Calculated properties

At the transition-state theory on r²SCAN+rVV10 level, the reaction GeH4(g) → GeH3* + H* (dissociative adsorption; GeH3 goes to the Ga rest atom and H to the Ga adatom) at an adatom and the nearest rest atom (bare Ga and bare Ga) on bare GaN(0001)-2×2 surface with Ga adatoms (in-plane supercell area 1.05 nm²) (remark: this method missed its lab check on barriers) shows a log10 of the rate of crossing the barrier in s⁻¹ (from the gas at 1 Torr, per free site, 700 °C) of 3.5, a log10 of the rate of crossing the barrier in s⁻¹ (from the gas at 1 Torr, per free site, 900 °C) of 3.6, a log10 of the rate of crossing the barrier in s⁻¹ (from the gas at 1 Torr, per free site, 1100 °C) of 3.7, a log10 of the rate constant of crossing the barrier in s⁻¹ (from the adsorbed state, 700 °C) of 10.0, a log10 of the rate constant of crossing the barrier in s⁻¹ (from the adsorbed state, 900 °C) of 10.5 and a log10 of the rate constant of crossing the barrier in s⁻¹ (from the adsorbed state, 1100 °C) of 10.8.
According to transition-state theory on HSE06-D3(BJ)//r²SCAN+rVV10, the reaction H2(g) + F* → H* + HF(g) (exchange with a surface group; the two bonds swap partners) at a surface Si atom on Si(001)-(2×1)-F surface (in-plane supercell area 2.36 nm²) (remark: not checked against measurements) has a log10 of the rate of crossing the barrier in s⁻¹ (from the gas at 1 Torr, per free site, 400 °C) of -10.9, a log10 of the rate of crossing the barrier in s⁻¹ (from the gas at 1 Torr, per free site, 600 °C) of -7.4, a log10 of the rate of crossing the barrier in s⁻¹ (from the gas at 1 Torr, per free site, 800 °C) of -5.3 and a log10 of the rate of crossing the barrier in s⁻¹ (from the gas at 1 Torr, per free site, 1000 °C) of -3.7.
According to transition-state theory on rev-vdW-DF2//r²SCAN+rVV10, the etch step (*Ge)3GeCl + HF(g) → (*Ge)2GeClF + *GeH (HF breaking the Ge-Ge back bond) on (111)-oriented germanium in which every top surface atom carries one Cl atom (A_cell = 1.25 nm²) (remark: r2SCAN+rVV10 missed its lab check on barriers) has a log10 of the rate of crossing the barrier in s⁻¹ (from the gas at 1 Torr, per free site, 25 °C) of -32.2, a log10 of the rate of crossing the barrier in s⁻¹ (from the gas at 1 Torr, per free site, 250 °C) of -17.3, a log10 of the rate of crossing the barrier in s⁻¹ (from the gas at 1 Torr, per free site, 600 °C) of -9.3 and a log10 of the rate constant of crossing the barrier in s⁻¹ (from the adsorbed state, 25 °C) of -25.5.
According to transition-state theory on ωB97M-V//r²SCAN+rVV10, the reaction N-Ti(NMe2)3* + NH3 → N-Ti(NH2)(NMe2)2* + HNMe2 (co-reactant's ligand exchange; following N-H* + Ti(NMe2)4 → N-Ti(NMe2)3* + HNMe2; the grafted Ti is bonded to one NH of the surface) on (0001) surface of β-Si3N4 covered by 6.0 NH2 and 6.0 NH per nm² (in-plane supercell area 1.50 nm²) (remark: r2SCAN+rVV10 missed its lab check on barriers) has a log10 of the rate of crossing the barrier in s⁻¹ (from the gas at 1 Torr, per free site, 100 °C) of -4.9, a log10 of the rate of crossing the barrier in s⁻¹ (from the gas at 1 Torr, per free site, 200 °C) of -3.3, a log10 of the rate of crossing the barrier in s⁻¹ (from the gas at 1 Torr, per free site, 300 °C) of -2.3, a log10 of the rate of crossing the barrier in s⁻¹ (from the gas at 1 Torr, per free site, 400 °C) of -1.6, a log10 of the rate constant of crossing the barrier in s⁻¹ (from the adsorbed state, 100 °C) of 2.5 and a log10 of the rate constant of crossing the barrier in s⁻¹ (from the adsorbed state, 200 °C) of 4.8.
At the transition-state theory on r²SCAN+rVV10 level, the reaction (O)2AlCl* + H2O → (O)2Al(OH)* + HCl (co-reactant's ligand exchange; following O-H* + AlCl3 → O-AlCl2* + HCl and then O-H* + O-AlCl2* → (O)2AlCl* + HCl; the grafted Al is bonded to two O and one OH of the surface) on hydroxylated (0001) surface of α-Al2O3 with a bridging OH density of 15.3 nm⁻² (in-plane supercell area 1.37 nm²) (remark: this method missed its lab check on barriers; the products lie above the transition state; the saddle may be that of another motion) shows a log10 of the rate of crossing the barrier in s⁻¹ (from the gas at 1 Torr, per free site, 100 °C) of 4.0, a log10 of the rate of crossing the barrier in s⁻¹ (from the gas at 1 Torr, per free site, 200 °C) of 3.6, a log10 of the rate of crossing the barrier in s⁻¹ (from the gas at 1 Torr, per free site, 300 °C) of 3.3, a log10 of the rate of crossing the barrier in s⁻¹ (from the gas at 1 Torr, per free site, 400 °C) of 3.2, a log10 of the rate constant of crossing the barrier in s⁻¹ (from the adsorbed state, 100 °C) of 5.9 and a log10 of the rate constant of crossing the barrier in s⁻¹ (from the adsorbed state, 200 °C) of 7.2.
According to transition-state theory on r²SCAN+rVV10, the reaction NH3(g) + CH3* → NH2* + CH4(g) (exchange with a surface group; the molecule's H atom bonds to the surface group's C atom, and the rest of the molecule stays on the surface) at a surface Ga atom on Al0.25Ga0.75N(0001) with H background coverage around the reaction site (θ(H) = 3/4, H adsorbed on a neighbouring Ga atom, in-plane cell area 1.04 nm²) (remark: not checked against measurements; one random arrangement of the alloy) has a log10 of the rate of crossing the barrier in s⁻¹ (from the gas at 1 Torr, per free site, 700 °C) of 4.6, a log10 of the rate of crossing the barrier in s⁻¹ (from the gas at 1 Torr, per free site, 900 °C) of 4.2, a log10 of the rate of crossing the barrier in s⁻¹ (from the gas at 1 Torr, per free site, 1100 °C) of 3.9, a log10 of the rate constant of crossing the barrier in s⁻¹ (from the adsorbed state, 700 °C) of 5.7, a log10 of the rate constant of crossing the barrier in s⁻¹ (from the adsorbed state, 900 °C) of 6.9 and a log10 of the rate constant of crossing the barrier in s⁻¹ (from the adsorbed state, 1100 °C) of 7.8.
According to transition-state theory on HSE06-D3(BJ)//r²SCAN+rVV10, the ligand transfer F* + HI → I* + HF, which hands I to a top Si atom (originally bonded to 3 O and 1 F) on (101) surface of α-cristobalite SiO2 with 4.9 F/nm² (1.63 nm² slab cell) (remark: r2SCAN+rVV10 missed its lab check on barriers) has a log10 of the rate of crossing the barrier in s⁻¹ (from the gas at 1 Torr, per free site, 150 °C) of -17.7, a log10 of the rate of crossing the barrier in s⁻¹ (from the gas at 1 Torr, per free site, 250 °C) of -13.9, a log10 of the rate of crossing the barrier in s⁻¹ (from the gas at 1 Torr, per free site, 350 °C) of -11.2, a log10 of the rate constant of crossing the barrier in s⁻¹ (from the adsorbed state, 150 °C) of -11.6, a log10 of the rate constant of crossing the barrier in s⁻¹ (from the adsorbed state, 250 °C) of -7.1 and a log10 of the rate constant of crossing the barrier in s⁻¹ (from the adsorbed state, 350 °C) of -4.2.
At the transition-state theory on rev-vdW-DF2//r²SCAN+rVV10 level, the etch step CH3F(g) → CH3 (on 3 Co) + F (on 3 Co) (CH3F breaking its C-F bond) on Co (0001) surface, no adsorbates (0.84 nm² slab cell) (remark: not checked against measurements) shows a log10 of the rate of crossing the barrier in s⁻¹ (from the gas at 1 Torr, per free site, 25 °C) of -9.7, a log10 of the rate of crossing the barrier in s⁻¹ (from the gas at 1 Torr, per free site, 250 °C) of -3.8, a log10 of the rate of crossing the barrier in s⁻¹ (from the gas at 1 Torr, per free site, 600 °C) of -0.4, a log10 of the rate constant of crossing the barrier in s⁻¹ (from the adsorbed state, 25 °C) of -2.7 and a log10 of the rate constant of crossing the barrier in s⁻¹ (from the adsorbed state, 250 °C) of 4.2.
At the transition-state theory on HSE06-D3(BJ)//r²SCAN+rVV10 level, the ligand transfer F* + BBr3 → Br* + BFBr2, which hands Br to the added Al atom (originally bonded to 5 F) on α-AlF3(01-12) plus one AlF3 unit (1.92 nm² slab cell) (remark: r2SCAN+rVV10 missed its lab check on barriers; the barrier may be largely the molecule's release from another site) shows a log10 of the rate of crossing the barrier in s⁻¹ (from the gas at 1 Torr, per free site, 150 °C) of -2.1, a log10 of the rate of crossing the barrier in s⁻¹ (from the gas at 1 Torr, per free site, 250 °C) of -1.7, a log10 of the rate of crossing the barrier in s⁻¹ (from the gas at 1 Torr, per free site, 350 °C) of -1.3, a log10 of the rate constant of crossing the barrier in s⁻¹ (from the adsorbed state, 150 °C) of 1.6, a log10 of the rate constant of crossing the barrier in s⁻¹ (from the adsorbed state, 250 °C) of 3.6 and a log10 of the rate constant of crossing the barrier in s⁻¹ (from the adsorbed state, 350 °C) of 4.9.
According to transition-state theory on HSE06-D3(BJ)//r²SCAN+rVV10 with a ωB97M-V cluster correction, the etch step H2O2(g) → H2O (near the surface, with no covalent bond to it) + O (on the site's own Ge and its neighbour Si), with the surface's Ge-Si (the named bond) parted (the first reaction of H2O2 near the Ge-Si dimer bond of (*Si)2(*SiH)GeH) on Si0.5Ge0.5(100)-(2×1), with one H on each dimer atom (at a site where one Si atom starts bonded to H at 1.49, Ge at 2.38, Ge at 2.39, Ge at 2.44 Å, 1.22 nm² cell) (remark: r2SCAN+rVV10 missed its lab check on barriers; another bond may react more easily; one random arrangement of the alloy) has a log10 of the rate of crossing the barrier in s⁻¹ (from the gas at 1 Torr, per free site, 25 °C) of -16.1, a log10 of the rate of crossing the barrier in s⁻¹ (from the gas at 1 Torr, per free site, 250 °C) of -8.1, a log10 of the rate of crossing the barrier in s⁻¹ (from the gas at 1 Torr, per free site, 600 °C) of -3.7, a log10 of the rate constant of crossing the barrier in s⁻¹ (from the adsorbed state, 25 °C) of -9.7 and a log10 of the rate constant of crossing the barrier in s⁻¹ (from the adsorbed state, 250 °C) of -0.4.
According to transition-state theory on RPBE//r²SCAN+rVV10, the etch step HCl(g) → Cl (on 1 W) + H (on 1 O) (HCl splitting its H-Cl bond, starting over W and O) on pristine monoclinic WO3(001) (1.08 nm² slab cell) (remark: not checked against measurements) has a log10 of the rate of crossing the barrier in s⁻¹ (from the gas at 1 Torr, per free site, 600 °C) of 0.8.
At the transition-state theory on HSE06-D3(BJ)//r²SCAN+rVV10 level, the etch step CHF3(g) → CF2 (near the surface, with no covalent bond to it) + F (on 1 Hf) + H (on 1 O) (CHF3 breaking its C-F bond) on pristine monoclinic HfO2(-111) (1.31 nm² slab cell) (remark: not checked against measurements; a lower path may exist) shows a log10 of the rate of crossing the barrier in s⁻¹ (from the gas at 1 Torr, per free site, 25 °C) of -5.9, a log10 of the rate of crossing the barrier in s⁻¹ (from the gas at 1 Torr, per free site, 250 °C) of -2.6, a log10 of the rate of crossing the barrier in s⁻¹ (from the gas at 1 Torr, per free site, 600 °C) of -0.5, a log10 of the rate constant of crossing the barrier in s⁻¹ (from the adsorbed state, 25 °C) of -3.9, a log10 of the rate constant of crossing the barrier in s⁻¹ (from the adsorbed state, 250 °C) of 3.4 and a log10 of the rate constant of crossing the barrier in s⁻¹ (from the adsorbed state, 600 °C) of 7.4.